DFT results

When an ordered monolayer of the carboxylic acid C5H10O2 (R-COOH → RCOO* + H*, R = butyl, H* on a surface anion) on bare rutile GeO₂(110) (4.2 molecules per nm², 3 per cell) is calculated with rev-vdW-DF2 (remark: this kind of calculation missed its lab check; sensitive to the slab's thickness; protons moved, so the layer isn't quite the equation's product), the monolayer thickness (from the uncoated surface's top atom to the molecules', not counting H) is 4.8 Å.

We ran DFT-r2SCAN on a perfect crystal of hcp Ru (pulled normal to (11-22) at 0 K with the lateral lattice held and no shear, in its smallest cell, which allows no slip) (remark: not checked against measurements) and found that its ideal tensile strength (the highest normal stress) is 48.4 GPa.